crystal & symmetry & system & theory & remark & result & lab value \\
\hline
Pb$_2$ZrTiO$_6$ & P4/mmm & - & WC & - & theoretical electronic band gap 1.66 eV & - \\
BiNbSe$_4$ & Cmmm & - & GGA-PBE & doubtful & mean density of states in a window of roughly ±0.2 eV centred on E$_F$ 0.311 states/eV per atom & - \\
WMoSTe$_3$ & P3m1 & ε_[11-20] = -2%, uniaxial & rev-vdW-DF2 & doubtful & hole eff. mass (directional harmonic avg.) 1.288 m0 & - \\
ordered InP$_{0.25}$As$_{0.75}$ & P-43m & ε_[111] = +0.8%, uniaxial & MS2 & - & total energy per atom referenced to zero strain 0.525 meV atom⁻¹; uniaxial stress (tension positive) 0.776 GPa & - \\
GdMn$_4$In$_4$Al$_4$ & I4/mmm & - & PBE+U & - & magnetic moment 0.19 Bohr magnetons per atom & - \\
CdI2-type CoBr$_2$ & - & in the ferromagnetic phase & rev-vdW-DF2 & - & ΔE$_f$ -0.50 eV/atom & CoBr2 (C6, P-3m1): formation enthalpy -220.9 kJ/mol, or -0.7632 eV/atom (298 K) \\
Ge2SbAsTe5 & P3m1 & +1.6% biaxial strain in the (0001) plane & rev-vdW-DF2 & - & theoretical electronic band gap 0.17 eV & - \\
ordered Pd$_2$Ge$_{0.5}$Si$_{0.5}$ & P-6 & - & PET-OMAD-S (machine-learned potential) & without LO-TO splitting & ω$_{max}$(Γ) 390 1/cm & - \\